DFT results

With DFT-PBEsol, we obtain for a (010) slab of cesium sodium vanadium oxide (Cs<sub>2</sub>NaVO<sub>4</sub>) in #11 (thickness t = 9.2 Å) a CBM depth below vacuum of 1.71 eV.
Calculations on an isolated sheet of Hf<sub>2</sub>ZrS<sub>3</sub>Se<sub>3</sub> in #157 (3-layer-thick film) with HSE06+D3 yield a theoretical lowest direct band-gap energy E<sub>dir</sub> of 2.193 eV and a hole conductivity effective mass (directional harmonic mean) of 0.225 m_e.